Computed values

[r2SCAN] NiAl (CsCl prototype), Σ5 (310)[001] symmetric tilt GB, P on Al site, areal solute density 1/0.78 nm⁻² (remark: not checked against measurements): segregation energy at the most stable site, relative to a substitutional site in bulk NiAl (negative = favorable segregation) = -0.84 eV